1. orthorhombic magnesium manganese sulfide (MgMnS2) in Pnnm: a study of an altermagnet's splitting in HSE06 (with r²SCAN's k-mesh correction) (remark: from a coarse k-mesh) average altermagnetic splitting ⟨ΔE⟩ from HSE06 0.123 eV
2. CuFeO(PO4) in C2/c: a study of an altermagnet's splitting in HSE06 (with PBEsol's k-mesh correction) average altermagnetic splitting ⟨ΔE⟩ from HSE06 0.089 eV
3. orthorhombic CoOF (cobalt oxyfluoride) in Pmn21: a study of an altermagnet's splitting in HSE06 (with r²SCAN+U's k-mesh correction) (remark: from a coarse k-mesh) average altermagnetic splitting ⟨ΔE⟩ from HSE06 0.065 eV
4. monoclinic sodium chromium fluoride (NaCr2F6) in P21: HSE (remark: from a coarse k-mesh) average altermagnetic splitting ⟨ΔE⟩ from HSE06 0.001 eV
5. orthorhombic CoBrF in I212121: a study of an altermagnet's splitting in HSE06 (with r²SCAN+U's k-mesh correction) (remark: from a coarse k-mesh) average altermagnetic splitting ⟨ΔE⟩ from HSE06 0.063 eV
6. tetragonal rubidium silver scandium fluoride (RbAgScF6) in I-4m2: a test of r²SCAN+rVV10's magnetic order (no splitting calculated) average altermagnetic splitting ⟨ΔE⟩ from HSE06 0.000 eV
7. VBr3 in C2/c: a study of an altermagnet's splitting in HSE06 (with r²SCAN+U+rVV10's k-mesh correction) (remark: from a coarse k-mesh) average altermagnetic splitting ⟨ΔE⟩ from HSE06 0.034 eV
8. tetragonal lithium manganese vanadium fluoride (LiMnVF6) in P42nm: a study of an altermagnet's splitting in HSE06 (with r²SCAN+U's k-mesh correction) average altermagnetic splitting ⟨ΔE⟩ from HSE06 0.029 eV
9. orthorhombic perovskite sodium iron trifluoride: a study of an altermagnet's splitting in HSE06 (with r²SCAN+U's k-mesh correction) average altermagnetic splitting ⟨ΔE⟩ from HSE06 0.002 eV
10. monoclinic sodium cobalt fluoride (NaCoF4) in P21/c: a test of r²SCAN+U's magnetic order (no splitting calculated) average altermagnetic splitting ⟨ΔE⟩ from HSE06 0.000 eV
11. monoclinic cesium rhenium chloride (CsReCl4) in C2/c: a study of an altermagnet's splitting in HSE06 (with r²SCAN+rVV10's k-mesh correction) average altermagnetic splitting ⟨ΔE⟩ from HSE06 0.064 eV
12. amakinite (ferrous hydroxide): a test of r²SCAN's magnetic order (no splitting calculated) average altermagnetic splitting ⟨ΔE⟩ from HSE06 0.000 eV